First-principles data

According to PBE0-D3(BJ), the gas-phase reaction AlMe3(PMe3) → AlMe3 + PMe3 has a Al-P distance to the leaving ligand in the reactant of 2.485 Å, a total Wiberg-Mayer bond order to the leaving ligand of 0.56, a relaxed force constant of the bond that breaks of 76 N/m, a Bader charge on the leaving ligand in the reactant of 0.04 e and an electronic dissociation energy to unrelaxed fragments of 130 kJ/mol.